Simulation summary

KNaSn4 [F-43m, #216] | r²SCAN, for the best-conducting or the mean polarisation (remark: above a zero of ε1 at 3.70 eV that is too damped to count) | first plasmon energy E_p (best-conducting or mean polarisation) 12.22 eV